DFT results

We ran revPBE+SOC on trigonal Ag₂CuSn (P3m1) (remark: doubtful) and found that its mean density of states in a window of roughly ±0.4 eV centred on E_F is 0.361 states/eV per atom.